DFT results

## rhombohedral RbO3Cl (No. 160)
PBEsol results
shear modulus (Hill average): 9.75 GPa
Young's modulus (Hill average): 24.43 GPa
elastic constant C11: 38.89 GPa
elastic constant C12: 12.95 GPa
elastic constant C13: 12.11 GPa

## cubic PtAuCu6 (No. 225)
PET-OMAD-S (machine-learned potential) results
shear modulus (Hill average): 57.11 GPa
Young's modulus (Hill average): 154.2 GPa
highest zone-centre vibration of the computed cell: 242.4 cm⁻¹
energy of mixing from AuCu3 and PtCu3 in the Pm-3m structure: -9.939 meV/atom
Poisson's ratio (Hill average): 0.350
longitudinal speed of sound in a polycrystal: 4.399 km/s

## cubic BN (No. 216)
PBE results
shear modulus (Hill average): 382.2 GPa
Young's modulus (Hill average): 855.5 GPa
elastic constant C11: 781.6 GPa
elastic constant C12: 170.9 GPa
elastic constant C44: 444.1 GPa
measured: shear modulus = 409 GPa (cubic), Young's modulus = 850 GPa (cubic, polycrystal, bulk, 100 nm indent depth, nanoindentation), C11 = 820 GPa (cubic, 298 K), C12 = 190 GPa (cubic (c-BN)), C44 = 480 GPa (cubic)

## trigonal AlBP2 (No. 156)
PBEsol results
shear modulus (Hill average): 72.01 GPa
Young's modulus (Hill average): 176.9 GPa
elastic constant C11: 201.4 GPa
elastic constant C12: 48.99 GPa
elastic constant C13: 46.55 GPa

## trigonal GeSi3 (No. 156)
PBEsol results
shear modulus (Hill average): 58.60 GPa
Young's modulus (Hill average): 143.7 GPa
elastic constant C11: 175.9 GPa
elastic constant C12: 50.32 GPa
elastic constant C13: 33.72 GPa

## hexagonal NbMoHfC (No. 187)
SevenNet-0 (machine-learned potential) results
shear modulus (Hill average): 41.12 GPa
Young's modulus (Hill average): 113.8 GPa
elastic constant C11: 232.7 GPa
elastic constant C12: 131.1 GPa
elastic constant C13: 128.0 GPa
elastic constant C33: 233.0 GPa

## tetragonal NaMgAs (No. 129)
PBEsol results
shear modulus (Hill average): 21.19 GPa
Young's modulus (Hill average): 53.00 GPa
elastic constant C11: 79.13 GPa
elastic constant C12: 6.82 GPa
elastic constant C13: 20.11 GPa

## TiRu3Al2 (P-3m1)
PET-OMAD-S (machine-learned potential) results
shear modulus (Hill average): 93.28 GPa
Young's modulus (Hill average): 242.6 GPa
elastic constant C11: 331.7 GPa
elastic constant C12: 138.1 GPa
elastic constant C13: 136.7 GPa
elastic constant C33: 335.5 GPa

## cubic Cs2NaInF6 (No. 225)
PET-OMAD-S (machine-learned potential) results
shear modulus (Hill average): 20.26 GPa
Young's modulus (Hill average): 51.42 GPa
elastic constant C11: 62.26 GPa
elastic constant C12: 24.55 GPa
elastic constant C44: 21.25 GPa
Poisson's ratio (Hill average): 0.269

## B6Sb5As (Cm)
PET-OMAD-S (machine-learned potential) results
shear modulus (Hill average): 71.55 GPa
Young's modulus (Hill average): 174.8 GPa
highest zone-centre vibration of the computed cell: 631.9 cm⁻¹
energy of mixing from BAs and BSb in the F-43m structure: 19.87 meV/atom
Poisson's ratio (Hill average): 0.222
Vickers hardness (empirical estimate): 10.80 GPa

## trigonal SnSi3 (No. 156)
PET-OMAD-S (machine-learned potential) results
shear modulus (Hill average): 36.11 GPa
Young's modulus (Hill average): 92.58 GPa
elastic constant C11: 120.5 GPa
elastic constant C12: 48.92 GPa
elastic constant C13: 37.79 GPa
elastic constant C33: 147.3 GPa

## ZrIn3N4 (Pm-3m)
PET-OMAD-S (machine-learned potential) results
shear modulus (Hill average): 91.41 GPa
Young's modulus (Hill average): 233.3 GPa
highest zone-centre vibration of the computed cell: 465.4 cm⁻¹
energy of mixing from ZrN and InN in the Fm-3m structure: 114.7 meV/atom
Poisson's ratio (Hill average): 0.276
longitudinal speed of sound in a polycrystal: 6.040 km/s